crystal	space group	case	theory	remark	result
MgCd5S4TeSe	No. 8	-	SevenNet-0 (machine-learned potential)	-	ΔHf -0.70 eV atom⁻¹
LiSbS	No. 12	under 3 GPa	HISS	doubtful	calculated electronic band gap 0.55 eV